Calculated properties

r²SCAN+D4 gives GaInSSe in R3m, #160 (-2% biaxial strain in the (0001) plane) an energy relative to the unstrained cell of 7.084 meV/atom and a mean in-plane stress, positive in tension of -2.303 GPa.
SevenNet-l3i5 (machine-learned potential) predicts that Hf2GeN in P63/mmc (-2.4% biaxial strain in the (0001) plane) has an energy relative to the unstrained cell of 12.86 meV/atom and a mean in-plane stress, positive in tension of -5.848 GPa.
PBEsol+D3(BJ) gives carobbiite (FK) (-1.6% biaxial strain in the (111) plane) an energy relative to the unstrained cell of 1.629 meV/atom and a mean in-plane stress, positive in tension of -0.883 GPa.
PBEsol predicts that Be₆OS₅ in P31m, #157 (+1.6% biaxial strain in the (0001) plane, other dimensions held) has an energy relative to the unstrained cell of 5.272 meV/atom and a mean in-plane stress, positive in tension of 4.120 GPa.
LCBOP (force field) gives cubic diamond (C) (+3% shear strain between [110] and [001]) an energy relative to the unstrained cell of 9.773 meV/atom and a shear stress of 19.28 GPa.
r²SCAN+rVV10 predicts that B2NAs in P-4m2 (-0.8% uniaxial strain along [001]) has an energy relative to the unstrained cell of 0.840 meV/atom and a uniaxial stress, positive in tension of -3.349 GPa.
rigid-ion Morse (force field) predicts that Ba3Sn2O7 in Cmmm (+2% biaxial strain in the (001) plane, other dimensions held) has an energy relative to the unstrained cell of 8.024 meV/atom and a mean in-plane stress, positive in tension of 3.996 GPa.
MEAM (force field) gives AlFe₃ in Fm3̄m, #225 (+3.6% biaxial strain in the (111) plane) an energy relative to the unstrained cell of 29.05 meV/atom and a mean in-plane stress, positive in tension of 10.15 GPa.
r²SCAN predicts that CuPN2 in I-42d (-2.4% uniaxial strain along [001]) has an energy relative to the unstrained cell of 3.689 meV/atom and a uniaxial stress, positive in tension of -4.998 GPa.
r²SCAN gives Mg₅Te₆Zn in P3̄1m, #162 (-1% uniaxial strain along [0001]) an energy relative to the unstrained cell of 0.713 meV/atom and a uniaxial stress, positive in tension of -0.883 GPa.
LDA predicts that Ba₄O₃ in P4̄3m, #215 (+1.2% biaxial strain in the (111) plane) has an energy relative to the unstrained cell of 1.213 meV/atom and a mean in-plane stress, positive in tension of 0.620 GPa.
PBEsol gives wurtzite CdSe in P63mc (-2.25% uniaxial strain along [11-20], other dimensions held) an energy relative to the unstrained cell of 3.565 meV/atom and a uniaxial stress, positive in tension of -1.682 GPa.
AM05 predicts that Mg₂N₂Sr in P3̄m1, #164 (+2% biaxial strain in the (0001) plane) has an energy relative to the unstrained cell of 7.066 meV/atom and a mean in-plane stress, positive in tension of 3.944 GPa.
PET-MAD-S 1.6+D3(BJ) (machine-learned potential) gives TeAsCl in P63mc (-2.4% uniaxial strain along [1-100]) an energy relative to the unstrained cell of 2.741 meV/atom and a uniaxial stress, positive in tension of -1.342 GPa.
PBEsol predicts that Al₂AsIn₄Sb₅ in P3m1, #156 (-2% biaxial strain in the (0001) plane) has an energy relative to the unstrained cell of 8.166 meV/atom and a mean in-plane stress, positive in tension of -2.116 GPa.
LDA gives HfSSe₇Sn₃ in P3m1, #156 (-2.4% biaxial strain in the (0001) plane) an energy relative to the unstrained cell of 12.68 meV/atom and a mean in-plane stress, positive in tension of -3.547 GPa.